Computed values

Compound; Space group; Functional; Average distance d_avg from Sn to the 6 nearest atoms [Å]; Average distance d_avg from Zr to the 6 nearest atoms [Å]
Sn3ZrS8; Cm; r²SCAN+D3(BJ); 2.570; 2.574